DFT results

- gas-phase reaction Nb(NH2)2F3 + NH3 → Nb(NH2)3F2 + HF: ωB97X-D3(BJ) Nb-N bond length in the first product (bond formed by the reaction) 1.98 angstrom, MBO of the newly formed Nb–N bond in product 1 1.06, Nb Hirshfeld charge (first product) 0.96 e, length of the new hydrogen–fluorine bond in the second reaction product 0.93 angstrom, Mayer bond order between the newly bonded H and F atoms in the second product 0.97